First-principles data

(010)-oriented Zn2HgCd2S5 surface [#8], d_slab = 7.9 Å | HSEsol | calculated bandgap energy 2.54 eV
Ru7IrSi8 [Fmmm], neutral Ru vacancy (site 2 of 3), 32-atom cell | r2SCAN+SOC (remark: doubtful) | D(E) averaged from about 0.4 eV below to about 0.4 eV above EF 0.170 states/eV per atom